Calculated properties

Calculations on Cd₂Mn₂SeTe₃ (P3m1, No. 156) with r2SCAN meta-GGA yield a net moment of 1.2 μB per atom.